r²SCAN predicts that Mg$_8$TiSn$_7$N$_{16}$ (space group P1) has a density of 4.90 g/cm³, an energy above competing phases of 44 meV/atom and a cohesive energy of 4.27 eV/atom.
r²SCAN gives Na4C4As (space group P-3m1) a density of 2.00 g/cm³, a cohesive energy of 4.34 eV/atom and a states at Fermi level of 0.175 per eV per atom.
r2SCAN+rVV10 predicts that Th$_2$SBr$_2$ (space group R$\bar{3}$m) has a density of 7.66 g/cm³, an energy above competing phases of -7 meV/atom, a cohesive energy of 5.58 eV/atom and a states at Fermi level of 0.38 per eV per atom.
r2SCAN+U gives K$_3$Fe$_2$O$_4$ (space group Fdd2) a density of 3.39 g/cm³ and an energy above competing phases of 36 meV/atom.
r²SCAN gives vanadium dioxyfluoride (space group Cc) a density of 3.48 g/cm³, an energy above competing phases of 3 meV/atom and a cohesive energy of 5.45 eV/atom.
r²SCAN gives Sc$_3$SiCl$_3$ (space group I4$_1$32) a density of 3.00 g/cm³, an energy above competing phases of 47 meV/atom, a cohesive energy of 4.63 eV/atom and a states at Fermi level of 0.37 per eV per atom.
r2SCAN+rVV10 predicts that PbAl9P9Te2S36 (space group P1) has a density of 2.47 g/cm³ and an energy above competing phases of 39 meV/atom.
r2SCAN+U predicts that Cu$_3$Co$_2$RhO$_6$ (space group C2/m) has a density of 6.71 g/cm³ and an energy above competing phases of 11 meV/atom.
r²SCAN predicts that PtZn$_4$ (space group Im$\bar{3}$m) has a density of 8.11 g/cm³, a cohesive energy of 2.60 eV/atom and a states at Fermi level of 0.11 per eV per atom.
r2SCAN+U gives Nb$_3$V$_5$O$_{20}$ (space group P4/n) a density of 3.92 g/cm³ and an energy above competing phases of 16 meV/atom.
r²SCAN gives WSi2As4 (space group P-6m2) a density of 5.64 g/cm³, an energy above competing phases of 52 meV/atom and a cohesive energy of 4.19 eV/atom.
LDA predicts that NaPt$_2$Be$_2$ (space group I4/mmm) has a density of 9.86 g/cm³, an energy above competing phases of 224 meV/atom and a states at Fermi level of 0.33 per eV per atom.